First-principles data

1. tetragonal SnO, N interstitial, atoms exchanged with reservoirs of the pure elements: hybrid DFT (HSE06) (remark: an unsure finite-size correction; a lower state may be missing; not checked against measurements) defect formation energy with EF halfway between the VBM and CBM 2.10 eV, preferred defect charge q with the electron chemical potential at mid-gap -1 e, charge-state -1 formation energy (EF at the VB maximum) 2.27 eV
2. hexagonal La₂O₃ (P-3m1, #164), substitutional Cr impurity at the La site, atoms exchanged with reservoirs of the pure elements: r2SCAN with HSE06 band edges (remark: not checked against measurements) defect formation energy with EF halfway between the VBM and CBM 4.47 eV, preferred defect charge q with the electron chemical potential at mid-gap 1 e